{"compound": "beta-Ga2O3", "space_group": "C2/m", "system": "interstitial H next to interstitial O, in its lowest form at each charge", "method": "DD-r²SCAN", "remark": "not checked against measurements", "lowest principal value of the defect elastic dipole, q = +1, Fermi energy at the valence-band maximum (expansion positive) [eV]": 8.3, "elastic dipole tensor, middle principal component, q = +1, EF at VBM, positive if the defect expands the lattice [eV]": 11.8, "largest principal value of the elastic dipole tensor in charge state +1 with the Fermi level at the VBM (positive for lattice expansion) [eV]": 20.0}